a 5-atom Ni cluster on bare θ-TaN(0001), ending in Ta, lowest form found, unreacted with the surface / r2SCAN+rVV10 (remark: this method missed its lab check; the program warned about an electronic state; the slab's magnetism may be an artefact) / per-atom dissociation energy of the supported cluster into isolated adatoms 0.10 eV / adatom detachment energy (one atom, final state an isolated adatom) 0.25 eV / formation energy per atom relative to the bulk metal -0.21 eV / E<sub>b</sub> = (E<sub>slab</sub> + n E<sub>atom</sub> − E<sub>cluster</sub>/slab)/n 5.06 eV / energy required to break up into separate 3- and 2-atom clusters on the surface 0.32 eV
gas-phase dissociation AlMe2(tBu)⁻ → AlMe(tBu)⁻ + CH3 / ωB97M-V//ωB97X-D3(BJ) (remark: not checked against measurements; the ion is at best metastable) / reaction energy for dissociation at 0 K 2.51 eV
gas-phase reaction PbH3 → PbH2 + H / r2SCAN-D4//PBE0-D3(BJ) / BDE at 298 K 145.1 kJ mol⁻¹
non-crystalline Si<sub>3</sub>N<sub>4</sub> with 4.3 NH<sub>2</sub> and 4.3 NH groups per square nanometre and WF<sub>5</sub> grafted onto N by reaction of WF<sub>6</sub> with a surface N-H group (HF released), reaction WF5* + H2 → WHF4* + HF, 1.16 nm² cell / r2SCAN+rVV10 (remark: one patch of a glass that a learned potential made; the precursor's own reaction is doubtful; the slab has a lower form) / d<sub>TS</sub>(W–H) of the bond formed in the reaction 1.98 Å / transition-state distance of the cleaved H-H bond 0.87 Å / d<sub>TS</sub>(W–F) of the bond cleaved in the reaction 1.90 Å / minimum possible magnitude of the transition state's imaginary frequency 375 1/cm / ZPE correction to the transition-state energy, relative to the separated reactants 0.16 eV
outward diffusion of H at the Al/Sc-terminated Al3Sc(111) surface, 1.1 H atoms/nm², from its most stable site 2.15 to 4.3 Å deep to that up to 2.15 Å deep / r2SCAN+rVV10 on rescaled rev-vdW-DF2 geometries (remark: not checked against measurements) / overall energy barrier without zero-point correction 0.10 eV
clean Si(001)-2×1, band of the scissor of SiH2 bonded to C and Si (mixed with the antisymmetric deformation of SiH3 bonded to Si; one mode per cell) at the reacting site after the step Si2H6(g) → Si2H5* + H* (at the two atoms of one dimer (bare Si and bare C)), 2.4 nm² cell / rev-vdW-DF2 (remark: the product may have lower forms) / harmonic frequency ω 870 1/cm
wurtzite GaN [P6<sub>3</sub>mc, no. 186], iridium dopant on a gallium site, charge +2, no free-carrier scattering, 1e20 defects/cm³ / PBEsol (partly with r2SCAN force constants) + T-matrix and Boltzmann transport (remark: the same calculation in r2SCAN missed its lab check on dopants that give free carriers; the defect's scattering is probably a little low; from a small supercell, whose images affect the defect strongly) / lattice thermal conductivity perpendicular to the c axis at 300 K 82.1 W/mK / lattice contribution to the thermal conductivity in the c direction at 300 K 76.8 W/mK
clean Ru(0001) vs. AlN(0001) with 75% of the surface Al atoms terminated by NH<sub>2</sub> and 25% by NH<sub>3</sub>, initial uptake of tricarbonyl(trimethylenemethane)ruthenium after the inhibitor acetylacetone (enol) (100 Pa; a layer with a one-molecule gap in each cell wherever it stays), precursor at 10 Pa / transition-state theory on rev-vdW-DF2//r2SCAN+rVV10 (no better than guessing on published processes) (remark: this method missed its lab check on sticking probabilities; first steps on ideal surfaces, not a film's selectivity; this approach missed its lab check on selectivity; uptake on AlN may be too low; uptake on Ru(0001) is rough) / log10 of the uptake selectivity for Ru(0001) over AlN (ratio of rates) at 150 °C 19.3 / log10 of the uptake selectivity for Ru(0001) over AlN (ratio of rates) at 250 °C 15.4 / log10 of the uptake selectivity for Ru(0001) over AlN (ratio of rates) at 350 °C 12.8